Within a collision-limit estimate on ωB97M(2)//PBE0-D3(BJ), the gas-phase reaction HfHCl3 → HfCl3 + H (remark: not checked against measurements) is found to have an upper bound on log10(k∞/s⁻¹) at 200 °C of -18.6, an upper bound on log10(k∞/s⁻¹) at 300 °C of -12.5 and an upper bound on log10(k∞/s⁻¹) at 400 °C of -8.2.

the gas-phase reaction SeCl(NiPr2) → SeCl + NiPr2 was studied in a collision-limit estimate on CCSD(T)//PBE0-D3(BJ) (remark: not checked against measurements), where its upper bound on log10(k∞/s⁻¹) at 200 °C equals -6.6, its upper bound on log10(k∞/s⁻¹) at 300 °C equals -2.1 and its upper bound on log10(k∞/s⁻¹) at 400 °C equals 1.0.

the gas-phase reaction AlH2Br → AlH2 + Br was studied in a collision-limit estimate on CCSD(T)//PBE0-D3(BJ) (remark: not checked against measurements), where its upper bound on log10(k∞/s⁻¹) at 200 °C equals -31.3, its upper bound on log10(k∞/s⁻¹) at 300 °C equals -23.0 and its upper bound on log10(k∞/s⁻¹) at 400 °C equals -17.2.

the gas-phase reaction Ge(tfac)2 → Ge(tfac) + tfac (tfac: trifluoroacetylacetonato) was studied in a collision-limit estimate on CCSD(T)//PBE0-D3(BJ) (remark: not checked against measurements), where its upper bound on log10(k∞/s⁻¹) at 200 °C equals -15.4, its upper bound on log10(k∞/s⁻¹) at 300 °C equals -9.0 and its upper bound on log10(k∞/s⁻¹) at 400 °C equals -4.5.